Task: estimate the RPBE//rev-vdW-DF2 result for Al(N(CH3)2)3/IrAl(110) (Al/Ir-terminated) (remark: the same calculation in rev-vdW-DF2 missed its lab check).
Answer: ΔE_ads (negative for stable adsorption) -1.10 eV and formation energy referenced to solid Al and gas-phase CH4, NH3 and H2 5.36 eV